Calculated properties

With DFT-PBEsol, we obtain for Hf2Mg (C2/m, no. 12) a near-Fermi-level density of states (DOS, window half-width ≈ 0.4 eV) of 0.665 states/eV per atom and a highest Γ-point phonon frequency of the simulation cell of 242.7 cm-1.
With DFT (LDA), we obtain for V4CrFe3 (C2) a near-Fermi-level density of states (DOS, window half-width ≈ 0.4 eV) of 1.177 states/eV per atom.
Calculations on In5Pd2Sr (Immm, no. 71) with DFT-PBEsol yield a near-Fermi-level density of states (DOS, window half-width ≈ 0.4 eV) of 0.349 states/eV per atom, a modulus of rigidity (Hill average) of 28.44 GPa, an E_Hill of 74.77 GPa, a highest Γ-point phonon frequency of the simulation cell of 213.8 cm-1, a νH of 0.314 and an isotropic aggregate VP of 3.651 km/s.
Calculations on CaRh4Sn4Sr3 (I4mm, no. 107) with DFT-HSE06 yield a near-Fermi-level density of states (DOS, window half-width ≈ 0.4 eV) of 0.499 states/eV per atom and a ΔH_mix relative to SrRhSn (P4/nmm) and CaRhSn (P4/nmm) of 1.979 meV/atom.